Task: estimate the rev-vdW-DF2//r²SCAN+rVV10 result for the reaction F(g) → F(surface) on initially bare Ir(100), after adsorbing 6.8 F per nm² (1.18 nm² cell) (remark: r2SCAN+rVV10 missed its lab check).
Answer: mean ΔE_rxn from zero up to this coverage -3.86 eV

Q: What does r2SCAN give for interstitial Al (Al_i) diffusion in cubic Y2O3 (path: the lowest for long-range travel, charge +1) (remark: a rival form or path lies close; not checked against measurements)?
A: The migration volume (positive if pressure raises the barrier) is 6.7 Å^3, the dE_m/dε for in-plane biaxial strain, (001) plane (ε > 0 in tension, min. over orientations) is -102 meV/%, the biaxial strain sensitivity of the activation energy for migration, (001) plane, tension positive, signed maximum over orientations is 16 meV/%, the minimum strain derivative of the migration barrier over orientations, uniaxial stress along [110] (tensile strain positive) is -124 meV/% and the upper limit over orientations of the slope of hopping barrier versus tensile strain, uniaxial loading along [110] is 42 meV/%.

Q: What does r²SCAN+rVV10 give for the short-circuited Cr(110)/Pca2_1-Hf0.5Zr0.5O2(001)/Cr(110) heterostructure (8 cation planes thick, ordered alloy, bcc Cr strained to fit the film, abrupt single-domain model, polarization counted from cubic fluorite, planes counted from the interface that the polarization points away from) (remark: not checked against measurements; the electrode is strained by up to 5.4%)?
A: The cation ⟨q_Bader⟩ in cation layer 1 is 2.44 e, the cation ⟨q_Bader⟩ in cation layer 2 is 2.67 e, the cation ⟨q_Bader⟩ in cation layer 3 is 2.67 e, the cation ⟨q_Bader⟩ in cation layer 4 is 2.67 e, the cation ⟨q_Bader⟩ in cation layer 5 is 2.67 e and the cation ⟨q_Bader⟩ in cation layer 6 is 2.67 e.

Q: What does HSE06 give for a Ta substitutional on Zr adjacent to an Al substitutional on Zr (TaZr–AlZr) in m-ZrO2 (charge -1, spin 1/2, about C1 symmetry, nucleus: Zr with 7 O at 2.04 to 2.28 Å, 3.4 Å from the atom with the most spin) (remark: not checked against measurements)?
A: The ⁹¹Zr quadrupole coupling constant CQ is -20.0 MHz and the EFG asymmetry parameter η is 0.26.

Q: What does optB88-vdW on rev-vdW-DF2 geometries give for an ordered monolayer of the carboxylic acid C7H5F9O2 (R-COOH → RCOO* + H*, R = 1H,1H,2H,2H-perfluorohexyl, H* on a surface anion) on pristine (110) surface of rutile SnO2 (remark: not checked against measurements; sensitive to the slab's thickness; a small difference, which magnifies errors)?
A: The differential reaction energy per molecule from 1.86 to 2.33 molecules/nm² (negative = favorable) is -3.2 eV and the differential reaction energy per molecule from 2.33 to 3.11 molecules/nm² (negative = favorable) is -2.3 eV.

Q: What does r2SCAN give for Sn migration by the vacancy mechanism in TiSi2 (space group Cmcm) (on Si's site, paired with a vacancy of Si, axes a < c < b, rich limits set by the pure elements or spontaneous vacancies, ignoring other compounds) (remark: this method missed its lab check; diffusion in real samples may be far faster)?
A: The Ti-rich activation energy for diffusion via equilibrium vacancies is 0.62 eV and the Si-rich activation energy for diffusion via equilibrium vacancies is 1.33 eV.

Q: What does r²SCAN on HSE06 geometries give for the Al vacancy adjacent to a Ga substitutional on Al (VAl–GaAl) in AlN (charge -1, spin 1, about C1 symmetry, nucleus: N with 3 Al at 1.87 to 1.89 Å, with the most spin)?
A: The quadrupolar coupling constant CQ for nitrogen-14 is 5.03 MHz and the site spin magnetisation (Voronoi-cell integration) is 0.760 electrons.

Task: estimate the r2SCAN result for magnesium on the gallium sublattice at the Ga-core 30° Shockley partial dislocation in GaSb (space group F-43m) (Burgers vector 1/6⟨112⟩, line along ⟨110⟩, glide plane (111), core structure: glide set, with its core atoms paired along the line, one defect per 17.3 Å of line) (remark: this method missed its lab check in Si; includes the potential of a charged line, which depends on the cell).
Answer: Eb to the dislocation (q = -1, Eb > 0 attractive) 0.22 eV

Q: What does CCSD(T)//ωB97X-D3(BJ) give for the abstraction reaction Sn(CH3)4 + F → Sn(CH2)(CH3)3 + HF in the gas phase?
A: The heat of reaction ΔH at 298 K is -138.7 kJ/mol.

Q: What does RPBE give for lithium diffusion along the Σ11 (113)[1-10] symmetric tilt grain boundary in face-centered cubic rhodium (remark: the same calculation in r2SCAN missed its lab check)?
A: The diffusion activation energy along [1-10], including any defect formation is 2.19 eV, the diffusion activation energy along [33-2], including any defect formation is 2.87 eV, the change in diffusion activation energy from bulk to boundary (direction of lowest activation energy) is -1.04 eV and the Qgb,min − Q_bulk + E_seg is -1.17 eV.

Task: estimate the transition-state theory with Eckart tunneling on PBE0-D3(BJ)//ωB97X-D3(BJ) result for the gas-phase protolysis RhF6 + H2O2 → Rh(OOH)F5 + HF (remark: the same calculation in ωB97M-V missed its lab check on rates; in ωB97M-V at 300 °C it's limited by collisions, so only an upper bound; part of the path wasn't followed, so the barrier may be higher; needs a change of spin, so may be far slower; overstated, as the saddle lies below the reactants).
Answer: log10 of the high-pressure-limit rate constant (cm³ molecule⁻¹ s⁻¹) at 100 °C on the quartet surface -9.4, log10 of the high-pressure-limit rate constant (cm³ molecule⁻¹ s⁻¹) at 200 °C on the quartet surface -9.3, log10 of the high-pressure-limit rate constant (cm³ molecule⁻¹ s⁻¹) at 300 °C on the quartet surface -9.3 and log10 of the high-pressure-limit rate constant (cm³ molecule⁻¹ s⁻¹) at 400 °C on the quartet surface -9.3

Q: What does r²SCAN+rVV10 give for Ti-substituted Pbca ZrO2 (antipolar orthorhombic), Ti/(all cations) = 12.5% (Zr28Ti4O64 SQS supercell, one configuration, matched to the polar phase's (111) plane at +2% biaxial strain, own lowest-energy orientation) (remark: not checked against measurements; the polar phase is strongly distorted)?
A: The relative energy with respect to the ferroelectric Pca2_1 film is 21.1 meV per formula unit.

Q: What does PBEsol on rescaled r²SCAN geometries give for a self-supporting film (orientation (110), thickness 0.47 nm) of TaC (space group Fm-3m) (3-layer slab) (remark: this method missed its lab check on elements' work functions)?
A: The work function is 4.32 eV.

Task: estimate the harmonic transition-state theory on RPBE//rev-vdW-DF2 result for the reaction Ru(acac)2(CO)2* → Ru(acac)(CO)2* + acac* on Al-terminated RuAl(100) precovered with 14.9 Al per nm² (1.61 nm² cell, acac: acetylacetonate) (remark: the layer is metastable; DFT didn't follow the whole path; may be too fast, as any rise to the separated fragments isn't counted).
Answer: log10 of the probability of reaction per surface impingement from the gas at 300 °C -13.0

Task: estimate the one-shot HSE06 on r²SCAN+rVV10 orbitals and geometries result for a free-standing (110) film of 4 cation layers cut from rutile (P42/mnm) GeO2 (2×1 cell, with 2 HF taken up on each face per 36 Å² cell) (remark: not checked against measurements; sensitive to the arrangement of H).
Answer: IE shift vs. bare film (from bulk Ev, avg. of both faces) -0.38 eV

Task: estimate the ωB97X-D3(BJ) result for the gas-phase reaction Rh(acac) + SiHCl3 → RhH(SiCl3)(acac) (acac: acetylacetonate) (remark: a ground state's spin is unsure; the bond is only partly broken in the product).
Answer: molar reaction entropy ΔrS at T = 298 K and p = 1 bar -189.1 J/(mol K) and reaction zero-point energy change ΔE_ZPE 5.0 kJ/mol

Q: What does HSE06 ΔSCF on r²SCAN+rVV10 geometries give for a C atom (in C8H13Pt; bonded to 3 H and C) of reacted Pt(MeCp)Me3 (split into C8H13Pt (on Ge) and CH3 (on Ge)) on p(2×2) asymmetric-dimer reconstruction of clean Ge(100) (at a coverage of 0.78/nm²) (remark: not checked against measurements; other products may be lower)?
A: The core-level C 1s binding-energy shift (relative to C bonded to 3 H and C in gaseous Pt(MeCp)Me3) is -0.49 eV.

Q: What does r²SCAN+rVV10 on rev-vdW-DF2 geometries give for an ordered monolayer of the carboxylic acid C7H6O2 (R-COOH → RCOO* + ½ H2, R = phenyl) on pristine Re(0001) (surface density 3.81 molecules per nm², 2 in each cell) (remark: this kind of calculation missed its lab check; such changes were mostly too negative; a ring has leant over, and binds through its carbons)?
A: The work function change upon coating is -1.58 eV.

Q: What does HSE06 give for Mn on Ga's site in wurtzite GaN (space group P63mc) (charge +1, spin 3/2, about Cs symmetry, nucleus: Mn with 4 N at 1.87 to 1.91 Å, part of the defect and with the most spin) (remark: transition-metal guests' couplings missed their lab check; the orbital term is left out, and may be large)?
A: The lowest-magnitude ⁵⁵Mn principal HFCC Aii is -49.5 MHz, the ⁵⁵Mn principal hyperfine coupling constant of intermediate magnitude is -67.3 MHz, the ⁵⁵Mn hyperfine matrix eigenvalue with the largest absolute value is -142 MHz and the core contribution to the isotropic hyperfine coupling A_iso(⁵⁵Mn) is -255 MHz.

Q: What does HSE06 on r²SCAN geometries give for an In atom (with a share of the trapped electrons; neighbours O at 2.14, 2.22 and 2.29 Å; nearest metal In at 2.98 Å; 1.41 Å from the defect) at an O vacancy (charge 0; the missing O was bonded to 2 In and 1 Ga; nearest metals In at 1.4 Å, In at 2.3 Å, Ga at 2.4 Å, In at 3.1 Å and Zn at 3.2 Å) in melt-quenched amorphous InGaZnO4 (quench rate 3 K/ps) (remark: such values missed their lab check, which had only other elements; a learned potential made the glass)?
A: The ¹¹⁵In quadrupole coupling C_Q (eQV_zz/h) is 329 MHz and the EFG asymmetry parameter η is 0.43.

Q: What does r2SCAN give for V substituted at the Zr position in non-crystalline Cu50Zr50 (averaged over sites) (remark: this method missed its lab check; a learned potential made the glass; only 1 site gave a value; sites were chosen for an easy hop of the host's atom)?
A: The ΔQ relative to Zr self-diffusion (ΔEm − Eb, vacancy mechanism, Eb > 0 for attraction) is 0.76 eV.

Q: What does PBEsol on HSE06 geometries give for a Sc substitutional on Hf adjacent to a C substitutional on O (ScHf–CO) in ordered Hf0.5Zr0.5O2 (space group Pc) (polar orthorhombic phase, Hf and Zr in alternate (001) planes, charge 0, spin 1/2, on the O site with 2 Hf and 1 Zr at a mean 2.11 Å, about C1 symmetry, nucleus: O with 2 Hf at 2.10 to 2.22 Å and 2 Zr at 2.12 to 2.34 Å, 4.64 Å from the atom with the most spin) (remark: this charge is never the stable one)?
A: The isotropic ¹⁷O HFCC is -6.75 MHz, the axial component of the ¹⁷O hyperfine tensor, (A∥ − A_iso)/2 is -1.59 MHz, the oxygen-17 quadrupole coupling constant (QCC) is -1.30 MHz and the site spin magnetisation (Voronoi-cell integration) is 0.011 electrons.

Q: What does r²SCAN+rVV10 give for ZnO (wurtzite), Al content 8.33% of cation sites, compensating cation vacancies 4.17% of cation sites (fully relaxed, one Zn42Al4O48 SQS, uniform switching through the layered hexagonal (P6_3/mmc) structure)?
A: The volume per cation at the transition state is 22.00 Å^3, the saddle-point c/a ratio is 1.298 and the calculated band-gap energy (at the transition state) is 1.52 eV.

Q: What does transition-state theory on r²SCAN+rVV10 give for the reaction Si-C + HCl → Si-Cl + H-C of one molecule with one Si-C bond in amorphous Si46N32C26H28 (SiCN:H, [H] = 21 at.%) (for a single site chosen for its low-energy transition state, bond length 1.94 Å, the Si under attack bound to 2 N and 2 C and the departing C to 4 Si, Si–C–Si angles to the bond 85°, 91° and 134°) (remark: not checked against measurements; the glass is a bond-switching model; this glass's gap and easiest reactions may be those of defects; may be several orders of magnitude too high; the highest of 2 saddles; a higher saddle may lie on the way; no tunnelling or back reaction)?
A: The decadic logarithm of the rate coefficient in s⁻¹ for a molecule in the site neighbouring the bond at 25 °C is -9.5 and the decadic logarithm of the rate in s⁻¹, normalised per bond, with the dissolved molecules in equilibrium with 1 bar of gas at 25 °C is -9.5.

Q: What does ωB97M-V//ωB97X-D3(BJ) give for the gas-phase oxidative addition Mo(EtCp)2 + H2 → MoH2(EtCp)2 (remark: this method missed its lab check on transition metals' reaction enthalpies)?
A: The heat of reaction ΔH at 298 K is -106.6 kJ/mol, the reaction Gibbs energy ΔrG at 100 °C and 1 bar is -54.4 kJ/mol, the reaction Gibbs energy ΔrG at 200 °C and 1 bar is -40.2 kJ/mol, the reaction Gibbs energy ΔrG at 300 °C and 1 bar is -25.7 kJ/mol and the reaction Gibbs energy ΔrG at 400 °C and 1 bar is -11.3 kJ/mol.

Q: What does PBEsol on r²SCAN geometries give for the B PKA in BN (space group F-43m) (117 eV PKA bonded to 4 N, 184-atom supercell, 0 K, recoil along [-1 1 0.2], 43° from the direction to a bonded neighbor, impact parameter 0.3 Å relative to the B atom 2.5 Å ahead, single trajectory) (remark: not checked against measurements)?
A: The maximum potential energy along the trajectory relative to the perfect crystal is 82.30 eV.

Q: What does DD-PBE0 on HSE06 geometries give for a La substitutional on Al adjacent to a Hf substitutional on Al (LaAl–HfAl) in alpha-Al2O3 (charge +2, spin 1/2, about C1 symmetry, nucleus: O with 4 Al at 1.88 to 2.23 Å and 1 O at 2.08 Å, with the most spin)?
A: The isotropic ¹⁷O HFCC is -66.2 MHz, the axial component of the ¹⁷O hyperfine tensor, (A∥ − A_iso)/2 is -90.8 MHz, the oxygen-17 quadrupole coupling constant (QCC) is -9.14 MHz and the site spin magnetisation (Voronoi-cell integration) is 0.550 electrons.

Q: What does G0W0@ωB97X-D3(BJ)//ωB97X-D3(BJ) give for gaseous 4-CF3C6H4NH2 (name: 4-(trifluoromethyl)aniline)?
A: The negative of the energy of occupied level 13 relative to vacuum, counted from the highest, degenerate levels grouped is 16.3 eV, the negative of the energy of occupied level 14 relative to vacuum, counted from the highest, degenerate levels grouped is 16.4 eV, the negative of the energy of occupied level 15 relative to vacuum, counted from the highest, degenerate levels grouped is 17.7 eV, the negative of the energy of occupied level 16 relative to vacuum, counted from the highest, degenerate levels grouped is 17.7 eV, the negative of the energy of occupied level 17 relative to vacuum, counted from the highest, degenerate levels grouped is 18.8 eV and the negative of the energy of occupied level 18 relative to vacuum, counted from the highest, degenerate levels grouped is 19.6 eV.

Task: estimate the r²SCAN with half a core hole result for an O atom (neighbours Ga at 1.88 Å (which has 5 O), Ga at 1.89 Å (4 O), Ga at 1.95 Å (4 O); 2.91 Å from the defect) at an O vacancy (charge 0; the missing O was bonded to 3 Ga; nearest metals Ga at 2.1 Å, Ga at 2.1 Å, Ga at 2.3 Å, Ga at 3.0 Å and Ga at 3.2 Å) in amorphous form of Ga2O3 (spectral broadening 1 eV, measured ZnO peak used as the energy calibration standard) (remark: not checked against measurements; a learned potential made the glass).
Answer: O K-edge XAS peak cross-section (1st of 2 peaks) 1.58 Mb and maximum cross-section σ_max of O K-edge absorption peak 2 of 2 0.51 Mb

Task: estimate the r2SCAN result for missing O atom near the interface of an Al2O3 film on Si(001) (lower Si(001) face, interface 2 with a-Al2O3, site 2.3 Å into the Al2O3, bonded to 3 Al) (remark: one site in one model; one charge is only metastable; the glass itself may hold the carrier; includes a wider rearrangement of the stack; the same calculation in HSE06 missed its lab check).
Answer: E(+1/0) − EV, with EV of Si 0.97 eV

Q: What does LAK ΔSCF on r²SCAN geometries give for a Ga atom (with a share of the trapped electrons; neighbours O at 1.88, 1.92 and 1.93 Å; nearest metal Ga at 2.53 Å; 2.83 Å from the defect) at interstitial H (charge -1; as a hydroxyl; nearest metals Ga at 2.5 Å, Ga at 2.6 Å, In at 2.6 Å, Ga at 2.8 Å and In at 2.8 Å) in amorphous In-Ga oxide (In:Ga = 1:2) (remark: not checked against measurements; a learned potential made the glass; metals trap two of the electrons, and in HSE06 such forms are almost never as stable as charge +1; includes a lasting rearrangement of the glass; without the cell's charged background, about 0.2 eV higher per unit of positive charge)?
A: The Ga 2p core-level binding energy shift relative to the Ga average in the defect-free film is -0.24 eV.

Task: estimate the r²SCAN ΔSCF on r²SCAN+rVV10 geometries result for a C atom (bonded to 3 H and C; one of 4 alike) of intact adsorbed Hf(NEtMe)4 on a-SiO2 with F coverage of 4.1 nm⁻² (at a coverage of 0.69/nm²) (remark: its lab check passed, but had no case like this; one small patch, and a learned potential made the glass; the surface is metastable, as it has a lower form).
Answer: binding energy Eb of the carbon 1s level with respect to the vacuum level of the surface without adsorbates (calibrated to one measured line) 290.56 eV